Compound & Symmetry & Functional & Result \\
\hline
Ba2Cu3Si5 & Ibam & r2SCAN & Ba 5p electron count per atom (filled states) 5.9; Ba 5p-band center vs. EF (occupied states) -13.20 eV; Cu 3d electron count per atom (filled states) 9.7; Cu 3d-band center vs. EF (occupied states) -3.46 eV; Si 3p electron count per atom (filled states) 3.2; Si 3p-band center vs. EF (occupied states) -3.28 eV \\
La₂Zn₄GaGe₃ & P4̄m2, No. 115 & r2SCAN & La 5d electron count per atom (filled states) 2.3; La 5d-band center vs. EF (occupied states) -3.22 eV; La 4f electron count per atom (filled states) 0.2; La 4f-band center vs. EF (occupied states) -1.78 eV; Zn 3d electron count per atom (filled states) 9.9; Zn 3d-band center vs. EF (occupied states) -8.17 eV \\
CaY2Ga9 & P4/mmm & r2SCAN & Y 4d electron count per atom (filled states) 2.4; Y 4d-band center vs. EF (occupied states) -2.69 eV; Ga 4s electron count per atom (filled states) 1.2; Ga 4s-band center vs. EF (occupied states) -5.94 eV; Ga 4p electron count per atom (filled states) 2.0; Ga 4p-band center vs. EF (occupied states) -3.11 eV \\
CaTi₂Bi₂O & P4/mmm, No. 123 & r2SCAN & Ti 3d electron count per atom (filled states) 2.7; Ti 3d-band center vs. EF (occupied states) -2.24 eV; Bi 6s electron count per atom (filled states) 1.8; Bi 6s-band center vs. EF (occupied states) -11.16 eV; Bi 6p electron count per atom (filled states) 4.1; Bi 6p-band center vs. EF (occupied states) -2.65 eV \\
PdPt₃Ge₄ & Pm, No. 6 & r2SCAN & Pd 4d electron count per atom (filled states) 9.2; Pd 4d-band center vs. EF (occupied states) -4.06 eV; Pt 5d electron count per atom (filled states) 8.9; Pt 5d-band center vs. EF (occupied states) -4.33 eV; Ge 4s electron count per atom (filled states) 1.5; Ge 4s-band center vs. EF (occupied states) -9.34 eV \\
Mg₂Pd₈Si & Immm, No. 71 & r2SCAN & Pd 4d electron count per atom (filled states) 9.5; Pd 4d-band center vs. EF (occupied states) -2.67 eV; Si 3p electron count per atom (filled states) 2.5; Si 3p-band center vs. EF (occupied states) -4.37 eV \\
Ca₂PdAl₆ & P3̄m1, No. 164 & r2SCAN & Pd 4d electron count per atom (filled states) 9.4; Pd 4d-band center vs. EF (occupied states) -3.77 eV; Al 3p electron count per atom (filled states) 2.4; Al 3p-band center vs. EF (occupied states) -3.10 eV \\
LaSnF₇ & P2₁/c, No. 14 & r2SCAN & La 5d electron count per atom (filled states) 0.8; normalized first moment of the occupied La 5d projected density of states about the VBM -1.93 eV; La 4f electron count per atom (filled states) 0.2; normalized first moment of the occupied La 4f projected density of states about the VBM -1.17 eV; Sn 5s electron count per atom (filled states) 0.5; normalized first moment of the occupied Sn 5s projected density of states about the VBM -5.35 eV \\